DFT results

| Formula | Symmetry | System | Method | Remark | Result |
|---|---|---|---|---|---|
| an O vacancy near the interface of amorphous ZrO2 on amorphous SiO2 | - | 4.1 Å into the amorphous SiO2 from interface 2, at a site bonded to 2 Si | hybrid DFT (HSE06) | one site in one model; a metastable level; this method missed its lab check; includes rebonding | mass-weighted displacement ΔQ between the charge states (+1/0) 13.3 amu^½ Å |
| diamond cubic Si | Fd-3m | interstitial Si, net spin 1 μB at charge +1 and 0 μB at charge 0, in a metastable form at charge 0 | hybrid DFT (HSE06) | one charge is never the lowest (negative U) | mass-weighted displacement ΔQ between the charge states (+1/0) 3.74 amu^½ Å; largest displacement of an atom between the charge states (+1/0) 0.65 Å |
| cubic Y2O3 | Ia-3 | Ni on Y's site, on the Y site with 6 O neighbours at a mean 2.28 Å, net spin 0 μB at charge +1 and 1 μB at charge 0 | DFT (r2SCAN) | - | mass-weighted displacement ΔQ between the charge states (+1/0) 2.47 amu^½ Å; largest displacement of an atom between the charge states (+1/0) 0.33 Å |
| zinc-blende AlAs | F-43m | vacancy of As, net spin 1 μB at charge +2 and 0 μB at charge +1 | hybrid DFT (HSE06) | one charge is never the lowest (negative U) | mass-weighted displacement ΔQ between the charge states (+2/+1) 4.55 amu^½ Å; largest displacement of an atom between the charge states (+2/+1) 0.37 Å |
| bixbyite In2O3 | Ia-3 | Cd_In defect, In site surrounded by 6 O atoms averaging 2.19 Å away, m_tot(q = +1) = 2 μB, m_tot(q = 0) = 1 μB | DFT (r2SCAN) | the same atoms are lower as another defect | mass-weighted displacement ΔQ between the charge states (+1/0) 1.07 amu^½ Å; largest displacement of an atom between the charge states (+1/0) 0.06 Å |
| extra O atom at an interstitial site near the amorphous SiO2/amorphous InGaZnO4 interface | - | d = 1.8 Å from interface 1 into a-SiO2, bonding: 2 Si (q = +2), 2 Si (q = -2) | hybrid DFT (HSE06) | one site in one model; a metastable level; includes a wider rearrangement of the stack; the defect moves or rebonds away from this site; not converged with the cell's size; this method missed its lab check; includes rebonding | mass-weighted displacement ΔQ between the charge states (+1/0) 33.4 amu^½ Å |
| ZrHfO4 | Pc | C_O defect, at an O site coordinated by 2 Hf and 2 Zr (mean distance 2.19 Å), magnetic moment 0 μB in charge state +2 and 1 μB in charge state +1, metastable configuration in charge state +1 | HISS | it has rearranged away from the named sites; one charge is never the lowest (negative U) | mass-weighted displacement ΔQ between the charge states (+2/+1) 3.30 amu^½ Å; largest displacement of an atom between the charge states (+2/+1) 0.22 Å |
| N-vacancy defect near the interface between HfO2 and GaN(0001) | - | interface 1: Ga-polar GaN(0001) against HfO2, site 4.1 Å into GaN with 4 Ga neighbours | hybrid DFT (HSE06) | one site in one model; this method missed its lab check; includes rebonding | mass-weighted displacement ΔQ between the charge states (+1/-1) 10.4 amu^½ Å |
| Si on Hf's site near the interface of monoclinic HfO2(001) on amorphous SiO2 | - | interface 1, 1.3 Å deep in monoclinic HfO2, 7 bonds to O | hybrid DFT (HSE06) | one site in one model; involves a charge at which the stack's own anions bond to each other; this method missed its lab check; includes rebonding | mass-weighted displacement ΔQ between the charge states (+2/0) 12.2 amu^½ Å |
| zinc-blende CdTe | - | Cr_Cd defect, spin-polarized, total moment 4 μB at charge state 0 and 5 μB at charge state -1 | hybrid DFT (HSE06) | - | mass-weighted displacement ΔQ between the charge states (0/-1) 4.75 amu^½ Å; largest displacement of an atom between the charge states (0/-1) 0.13 Å |
| rutile TiO2 | P42/mnm | Ru_Ti defect, spin-polarized, total moment 2 μB at charge state 0 and 1 μB at charge state -1 | DFT (r2SCAN) | depends on the cell's size | mass-weighted displacement ΔQ between the charge states (0/-1) 1.34 amu^½ Å; largest displacement of an atom between the charge states (0/-1) 0.06 Å |
| tetragonal SrTiO3 | I4/mcm | Cu on Ti's site, net spin 1 μB at charge +2 and 0 μB at charge +1 | HISS | depends on the cell's size; may include a distortion of the host itself | mass-weighted displacement ΔQ between the charge states (+2/+1) 4.43 amu^½ Å; largest displacement of an atom between the charge states (+2/+1) 0.31 Å |